{"compound": "clean (100) surface of TiN", "system": "reaction [C2H3O2]* + Mo(MeCp)(CO)2(NO) → [C2H3O2]Mo(MeCp)(CO)(NO)* + CO (Mo(MeCp)(CO)2(NO) = dicarbonyl(methylcyclopentadienyl)(nitrosyl)molybdenum) at a full inhibitor layer of acetic acid (bound by AcOH → C2H3O2* + ½ H2; 5.6 per nm²), 1.78 nm² supercell", "method": "r2SCAN+rVV10", "remark": "not checked against measurements; other bonds change too", "ΔE, separated reactants → adsorbed products [eV]": 1.45, "E(separated products) − E(separated reactants) [eV]": 1.63}
{"compound": "CHCO* → CHC* + O* on Ir(211)", "method": "optB88-vdW//rev-vdW-DF2", "remark": "not checked against measurements", "ΔE_rxn (species adsorbed separately) [eV]": -0.57}
{"compound": "the reaction CHNH2* → CNH2* + H* on Sc/Si-terminated ScSi(010) (axes c < a < b)", "method": "optB88-vdW//rev-vdW-DF2", "remark": "not checked against measurements; the program warned about an electronic state", "ΔE_rxn (species adsorbed separately) [eV]": -0.08}
{"compound": "clean Ru(0001)", "system": "reaction C4H9S* + H2 → BuSH + H* at a full inhibitor layer of butanethiol (bound by BuSH → C4H9S* + ½ H2; 5.7 per nm²), 1.57 nm² supercell", "method": "r2SCAN+rVV10", "remark": "this method missed its lab check on layers' densities and losses", "ΔE, separated reactants → adsorbed products [eV]": 0.46, "E(separated products) − E(separated reactants) [eV]": 1.57, "by-product desorption energy [eV]": 1.11}
{"compound": "breakdown of Al(CH3)F already adsorbed on molybdenum (110) into AlF* and CH3*", "method": "optB88-vdW//rev-vdW-DF2", "remark": "this method puts whole depositions too far uphill", "ΔE_rxn (species adsorbed separately) [eV]": -0.51}
{"compound": "the reaction Al(CH3CH(CH2)CH3)3F* + TaF4* → Al(CH3CH(CH2)CH3)2F* + Ta(CH3CH(CH2)CH3)F4* on Al-terminated Al3Ta(110)", "method": "r2SCAN+rVV10//rev-vdW-DF2", "remark": "this method puts whole depositions too far uphill", "ΔE_rxn (species adsorbed separately) [eV]": -0.50}
{"compound": "dissociation of adsorbed CHOH into adsorbed CH and OH on the Si-terminated TaSi2(10-12) surface", "method": "optB88-vdW//rev-vdW-DF2", "remark": "not checked against measurements; the surface itself rearranges", "ΔE_rxn (species adsorbed separately) [eV]": -1.79}
{"compound": "C–C bond cleavage in C2* to give 2 C* on Rh(111)", "method": "optB88-vdW//rev-vdW-DF2", "remark": "not checked against measurements", "ΔE_rxn (species adsorbed separately) [eV]": -0.69}